Simulation summary

| Compound | Symmetry | Functional | Result |
|---|---|---|---|
| CaLaNi4In2 | Pmm2 | r²SCAN | stiffness coefficient c44 11.5 GPa; stiffness coefficient c55 43.5 GPa; stiffness coefficient c66 67.5 GPa |
| Sr2Pd6SnP | R-3m | r²SCAN | ⟨ε2^inter⟩ (800–2500 nm) 26 |
| Ba₂In₅Sn₃ | Ibam | r²SCAN | D(EF) 0.35 per eV per atom |
| Y₃CuAu₂ | P3̄m1 | r²SCAN | average Bader volume per Y atom 16.0 Å³; average Bader volume per Cu atom 23.9 Å³; average Bader volume per Au atom 31.3 Å³ |
| TaIr5Al4 | P4/mmm | r²SCAN | formation energy per atom -0.99 eV atom⁻¹ |
| RhPtIn₂ | P4/mmm | r²SCAN | σ_abs/V for a small spherical nanoparticle in water at λ = 400–700 nm 23 μm²/μm³; σ_abs/V for a small spherical nanoparticle in water at λ = 700–1350 nm 6.6 μm²/μm³ |
| Sr₂Pt₄AuSi₃ | P4̄m2 | r²SCAN | (ρλ)_max (worst transport axis) 35.9 ×10⁻¹⁶ Ω m² |
| Ce₄Rh₄Si₃ | C2/c | r²SCAN | Ce 5d orbital occupancy per atom 2.2; occupied Ce 5d band centre relative to EF -2.62 eV; Ce 4f orbital occupancy per atom 1.1; occupied Ce 4f band centre relative to EF -0.53 eV; Rh 4d orbital occupancy per atom 8.3; occupied Rh 4d band centre relative to EF -2.91 eV |
| K₂Co(HPO₃)₂·2H₂O | C2/m | HSE | theoretical Eg^dir 5.01 eV |
| simple hexagonal Sn | - | r²SCAN | interband ε2 at 0.5 eV 9.2; interband ε2 at 0.75 eV 5.3; interband ε2 at 1 eV 5.9; interband ε2 at 1.25 eV 24; interband ε2 at 1.5 eV 66; interband ε2 at 2 eV 36 |
| SrLaSeS | R3m | r²SCAN+rVV10 | mean atoms-in-molecules (AIM) charge on Sr 1.44 e; mean atoms-in-molecules (AIM) charge on La 1.63 e; mean atoms-in-molecules (AIM) charge on Se -1.50 e; mean atoms-in-molecules (AIM) charge on S -1.57 e |
| Ba₂MgAg₄Al₃ | P4̄m2 | r²SCAN | Ba 5p orbital occupancy per atom 6.0; occupied Ba 5p band centre relative to EF -13.64 eV; Ag 4d orbital occupancy per atom 9.8; occupied Ag 4d band centre relative to EF -5.26 eV; Al 3p orbital occupancy per atom 2.8; occupied Al 3p band centre relative to EF -2.03 eV |